Computed values

According to r2SCAN, a (10$\bar{1}$3)-oriented LaPt$_2$In surface (space group P6$_3$/mmc) (top layer half a layer of In, then LaPt$_2$) has a surface energy of 1.0 J/m2.

According to r2SCAN, the (101) surface of SrZnAsF (space group P4/nmm) (ending in Sr over ZnF) has a surface energy of 0.7 J/m2.

At the r²SCAN+rVV10 level, the (110) surface of Sc5Te4 (space group I4/m) (ending in Te over Sc) shows a surface energy of 0.5 J/m2.

According to r2SCAN, the (103) surface of AgCuAl2S4 (space group I-42m) (ending in half a plane of Ag over S) has a surface energy of 0.6 J/m2.

According to r2SCAN, a (10$\bar{1}$1)-oriented Fe$_6$Si surface (space group R$\bar{3}$m) (top layer half a layer of Si, then Fe) has a surface energy of 2.6 J/m2.

At the r2SCAN level, a (100)-oriented NiPt$_5$ surface (space group P4/mmm) (top layer half a layer of NiPt$_2$, then 3 Pt) shows a surface energy of 2.0 J/m2.

According to r2SCAN, the (100) surface of Na5WO4N (space group Cmc21) (ending in 2 Na over 2 O) has a surface energy of 0.8 J/m2.

According to r²SCAN+rVV10, the (01-15) surface of Rb3Au3Sb2 (space group R-3m) (ending in half a plane of Au over Sb) has a surface energy of 0.5 J/m2.

At the r²SCAN+rVV10 level, a (11$\bar{2}$6)-oriented BiSiTe$_3$ surface (space group P$\bar{3}$1m) (top layer 1.5 Te (out of BiSiTe$_3$), then Si$_{0.5}$Te$_{1.5}$ (out of BiSiTe$_3$), BiSi$_{0.5}$Te$_{1.5}$ (out of BiSiTe$_3$), BiSiTe$_{1.5}$ (out of BiSiTe$_3$) and BiSiTe$_3$) shows a surface energy of 0.3 J/m2.

According to r2SCAN, a (010)-oriented Ga$_2$GeO$_4$ surface (space group Ama2) (top layer half a layer of O, then Ge) has a surface energy of 0.8 J/m2.

At the r2SCAN level, a (001)-oriented Eu$_2$In surface (space group Pnma) (top layer Eu, then In) shows a surface energy of 0.7 J/m2.

At the r2SCAN level, a (010)-oriented NaHgPO$_4$ surface (space group Cmcm) (top layer half a layer of O, then Hg) shows a surface energy of 0.3 J/m2.

At the r2SCAN level, a (01$\bar{1}$2)-oriented Chevrel-phase YMo$_6$Se$_8$ surface (top layer Se, then half a layer of Se and Mo) shows a surface energy of 0.6 J/m2.

According to r2SCAN, the (001) surface of Sr2MgTeO6 (space group C2/m) (ending in half a plane of Mg over O) has a surface energy of 1.4 J/m2.

At the r2SCAN level, the (110) surface of DyPtSb (space group F-43m) (ending in DyPtSb over DyPtSb) shows a surface energy of 1.3 J/m2.

According to r2SCAN, a (10$\bar{1}$0)-oriented Co$_2$Ga$_3$ surface (space group P$\bar{3}$m1) (top layer half a layer of Ga, then CoGa) has a surface energy of 1.4 J/m2.

At the r2SCAN level, the (110) surface of Heusler Pd2ZrAl (space group Fm-3m) (ending in Pd2ZrAl over Pd2ZrAl) shows a surface energy of 1.5 J/m2.

At the r²SCAN+rVV10 level, a (0001)-oriented Pr$_2$Co$_2$I surface (space group P6$_3$/mmc) (top layer half a layer of I, then Pr) shows a surface energy of 0.6 J/m2.

At the r2SCAN level, a (001)-oriented TiRhPtIn surface (space group I$\bar{4}$m2) (top layer half a layer of RhPt, then TiIn) shows a surface energy of 1.9 J/m2.

At the r2SCAN level, a (10$\bar{1}$0)-oriented ScAl$_3$C$_3$ surface (space group P6$_3$/mmc) (top layer Al$_2$C (out of Al$_3$C$_3$), then AlC$_2$ (out of Al$_3$C$_3$) and 2 Sc) shows a surface energy of 2.1 J/m2.

According to r2SCAN, a (100)-oriented Sc$_2$GeO$_5$ surface (space group C2/c) (top layer O, then ScO, GeO, ScO, O, O, ScO, GeO, ScO, O, O and ScO) has a surface energy of 1.1 J/m2.

According to r2SCAN, a (130)-oriented surface of kononovite (NaMg(SO$_4$)F) (top layer 2 O, then OF) has a surface energy of 0.6 J/m2.

At the r²SCAN+rVV10 level, a (001)-oriented t-barium tetrafluorostannate surface (top layer Sn, then 2 F) shows a surface energy of 0.2 J/m2.

At the r2SCAN level, the (210) surface of Mg3CdS4 (space group P-43m) (ending in half a plane of Mg over 2 S) shows a surface energy of 0.9 J/m2.